## PdAu (213) surface (I4₁/amd, No. 141)
r²SCAN results
E_vac − E_F: 5.26 eV

## Ag₃VO₄ (C2, No. 5)
r²SCAN results
ρ_calc: 6.17 g cm⁻³
signed distance to the hull of all other phases (positive above): 42 meV/atom
cohesive energy: 4.30 eV per atom